formula  symmetry  functional  remark  relative energy E_rel (reference: I-4 structure) [meV per atom]
defect stannite ZnIn2Se4  -  PBE+D4  -  3.28
LiH2N  Fddd  SCAN  doubtful: it includes the strain energy of another functional's geometry  1.67
ZnGa2S4  R3m  r²SCAN+D3(BJ)  -  148.0
Ag2ZnSnS4  Pmn21  DFT-LDA  doubtful: it includes the strain energy of another functional's geometry  10.62